DFT results

DFT (r2SCAN) run on Ba3IrO6 (space group C2/m), (100) surface finished: surface energy = 0.84 J/m²
r2SCAN+rVV10 run on AgBSe2 (space group Cc) finished: calculated band gap = 2.01 eV
DFT (r2SCAN) run on CuRuY (space group Pnma) finished: bulk modulus = 117 GPa
DFT (r2SCAN) run on V4Mg2O9 (space group C2/c) finished: shear modulus = 96 GPa, Young's modulus = 248 GPa
DFT (r2SCAN) run on Sc5Te3 (space group P63/mcm) finished: density = 5.54 g/cm³, energy above competing phases = 110 meV/atom, cohesive energy = 4.29 eV/atom, states at Fermi level = 0.55 per eV per atom
r2SCAN+rVV10 run on AlZnSbTe (space group Pmn21) finished: shear modulus = 28 GPa, Young's modulus = 72 GPa
r2SCAN+rVV10 run on BeCd4Te5 (space group I-4) finished: density = 5.75 g/cm³, energy above competing phases = 11 meV/atom, cohesive energy = 2.67 eV/atom
DFT (r2SCAN) run on Ba2Au7In12 (space group P-6), (11-21) surface finished: surface energy = 0.60 J/m²
DFT (r2SCAN) run on Tl6Hg2Sb (space group P-62m) finished: net magnetic moment = 0.00 μB per atom
r2SCAN+rVV10 run on Sc5GaTe4 (space group I4/m) finished: net magnetic moment = 0.00 μB per atom
DFT (r2SCAN) run on CsCl-type ruthenium aluminide, spin-orbit: if heavy finished: logarithmic mean energy of the phonons that couple in r2SCAN, with any correction for spin-orbit coupling = 19.6 meV, London penetration depth without defects in r2SCAN, with any correction for spin-orbit coupling = 29 nm, coherence length without defects in r2SCAN, with any correction for spin-orbit coupling = 2599 nm, product of λ and the phonons' mean square energy = 196 meV²
PBEsol, quasi-harmonic to first order run on Ga2Mn6C (space group P4/mmm) (remark: relaxed again to a c axis 7% shorter than its try's) finished: mean linear thermal expansion at 300 K by PBEsol = 8.38 10⁻⁶/K, mean linear thermal expansion from 300 to 1000 K by PBEsol = 8.8 10⁻⁶/K, mean Grüneisen parameter at 300 K by PBEsol = 1.15, thermal pressure coefficient at 300 K by PBEsol = 3.81 MPa/K
DFT (r2SCAN) run on Ti2GeN (space group P63/mmc) finished: shear modulus = 95 GPa, Young's modulus = 242 GPa
DFT (r2SCAN) run on La2Ni2Cd3 (space group Cmmm) finished: bulk modulus = 58 GPa
HSE06 with spin-orbit coupling run on InGeSe (space group R-3m) finished: inversion energy by HSE06 (negative if inverted) = 0.52 eV, band gap by HSE06 with spin-orbit coupling = 0.52 eV, topological band gap by HSE06 = 0.00 eV
r2SCAN+rVV10 run on Cu2As (space group P4/nmm) finished: net magnetic moment = 0.00 μB per atom
DFT (r2SCAN) run on V2SiO5 (space group P-1) (remark: the magnetic order is undecided) finished: net magnetic moment = 0.00 μB per atom
DFT (r2SCAN) run on orthorhombic distrontium germanide finished: lattice thermal conductivity in its best direction at 300 K by the Boltzmann equation in r2SCAN = 1.26 W/(m K)
DFT (r2SCAN) run on In4Ti8BN3 (space group P-3m1) finished: shear modulus = 89 GPa, Young's modulus = 220 GPa
r2SCAN's bands fitted to HSE06's (with spin-orbit coupling) run on Ag2MgSiTe4 (space group I-42m) finished: band gap of the bands used, in HSE06 with spin-orbit coupling = 1.21 eV
Boltzmann equation in r2SCAN, with Ca's mass set to 137 run on sodalite-type tetracalcium trialuminate, temperature: 300, mass of: Ca, mass: 137.0 finished: mean width of the phonons, as a share of their frequency, at 300 K by the Boltzmann equation in r2SCAN, with one element's mass changed = 1.42 %, share of the heat-carrying phonons' scattering that is by four-phonon collisions at 300 K by the Boltzmann equation in r2SCAN, with one element's mass changed = 6.7 %
r2SCAN+U run on AlFeLa2O6 (space group R-3) finished: density = 6.55 g/cm³, energy above competing phases = 21 meV/atom
r2SCAN+rVV10 run on alpha-silicon nitride (space group P31c) finished: formation energy = -1.34 eV per atom [expt.: formation enthalpy -828.9 kJ/mol (α)]
an independent-particle absorption spectrum (r2SCAN, shifted to HSE06's gap) run on NpSc6O12 (space group R-3) finished: calculated height of the onset of absorption above the band gap = 0.72 eV
DFT (r2SCAN) run on TiSc2GeN2 (space group P63/mmc) finished: volume = 13.1 Å³ per atom
DFT (r2SCAN) run on chalcopyrite magnesium silicon phosphide (space group I-42d) finished: lattice thermal conductivity in its best direction at 300 K by the Boltzmann equation in r2SCAN = 26.62 W/(m K)
AMSET without the carriers' screening of phonons (r2SCAN's bands fitted to HSE06's, with spin-orbit coupling) run on Ag2SiTe2Se (space group Cmc21), temperature: 300, bands: hse06, carriers: holes, doping: 19 finished: Seebeck coefficient with 10¹⁹ holes per cm³ at 300 K by AMSET = 306 μV/K, peak power factor with holes at 300 K by AMSET = 6.9 μW/(cm K²), peak power factor with holes at 300 K by AMSET along the best axis = 11.0 μW/(cm K²), ratio of the best axis's peak power factor with holes at 300 K by AMSET to the worst axis's at that doping = 2.6, peak figure of merit with holes at 300 K for an assumed lattice = 0.18
hybrid DFT (HSE06) run on AlGaCu2S4 (space group I-4) (remark: without LO-TO splitting) finished: highest zone-center phonon frequency = 438 cm⁻¹
r2SCAN+rVV10 run on Mg3MoN4 (space group Pmn21) finished: bulk modulus = 130 GPa
Boltzmann equation in r2SCAN run on Cd3Mg2TeS4 (space group I-4m2) finished: share of the lattice thermal conductivity that is tunnelling between modes at 300 K by the Boltzmann equation in r2SCAN = 2.29 %, ratio of the best direction's lattice thermal conductivity to the worst's at 300 K by the Boltzmann equation in r2SCAN = 2.56, lattice thermal conductivity in its worst direction at 300 K by the Boltzmann equation in r2SCAN = 2.15 W/(m K), mean width of the phonons, as a share of their frequency, at 300 K by the Boltzmann equation in r2SCAN = 1.78 %, mean lattice thermal conductivity at 300 K by the Boltzmann equation in r2SCAN = 4.38 W/(m K), mean lattice thermal conductivity in r2SCAN at 300 K in grains of 20 nm = 1.67 W/(m K)
hybrid DFT (HSE06) run on Bi2Ag4O5 (space group Pnna) finished: net magnetic moment = 0.00 μB per atom
DFT (r2SCAN) run on low-temperature tetragonal CoLa2O4, (100) slab finished: surface energy = 1.04 J/m²